Calculated properties

According to LAK on r2SCAN geometries, cerium-doped GeO$_{2}$ in the rutile (P42/mnm) structure (Ce on 2.08% of Ge sites, 7.5×10²⁰ Ce atoms per cm³) (periodic array of neutral dopants, undoped r2SCAN lattice, site symmetry mmm, no SOC) (remark: the same calculation in HSE06 missed its lab check; another form is close in energy, and other methods may prefer it; other states lie between the host-like edges) has a calculated change in Eg with doping (host-like valence edge to host-like conduction edge) of 0.130 eV.

At the HSE06 hybrid DFT level, the magnesium–lithium complex (Mg_Si–Li_i) in low quartz (silicon dioxide) (net spin 2 μB at charge +1 and 1 μB at charge 0) (remark: the spin is unsure; such values missed their lab check) shows a PL band width W(0 K) for electron capture by the +1 state of 0.55 eV.

At the PBEsol on HSE06 geometries level, the vacancy–vacancy complex (v_O–v_O) in θ-aluminum oxide in C2/m (charge -1, spin 1/2, on the O site with 3 Al at a mean 1.83 Å and the O site with 3 Al at a mean 1.79 Å, about C1 symmetry, nucleus: Al with 6 O at 1.84 to 2.04 Å, 5.28 Å from the atom with the most spin) (remark: the isotropic part lacks core polarization) shows an isotropic component of the aluminum-27 hyperfine interaction of 57.2 MHz and a ²⁷Al anisotropic hyperfine constant b (A∥ = a + 2b) of 0.49 MHz.

At the DD-PBE0 on HSE06 geometries level, the carbon–fluorine complex (C_O–F_O) in monoclinic zirconium dioxide in P2_1/c (charge 0, spin 1/2, on the O site with 4 Zr at a mean 2.21 Å and the O site with 3 Zr at a mean 2.09 Å, about C1 symmetry, nucleus: C with 4 Zr at 2.20 to 2.27 Å, part of the defect and with the most spin) (remark: this charge is never the stable one) shows an isotropic ¹³C hyperfine coupling constant of 19.2 MHz, a b(¹³C) (where A∥ = a + 2b) of 57.0 MHz and a Voronoi atomic spin population ρ of 0.676 electrons.